Q: What does LDA give for Co$_3$Hf$_3$Ge$_2$Si (P-6) (remark: doubtful)?
A: The net moment is 0.0 μB per atom.

Task: estimate the LDA result for MnBr$_2$ (C2/m) (using the MnCl$_2$ cell parameters).
Answer: net moment 0.0 μB per atom

Task: estimate the r2SCAN result for GaNiLiCl$_6$ (P-31c) (remark: not the ground state).
Answer: net moment 0.2 μB per atom

Q: What does r2SCAN give for Au$_4$Ru (R-3m) (-0.75% (0001) biaxial strain)?
A: The net moment is 0.3 μB per atom.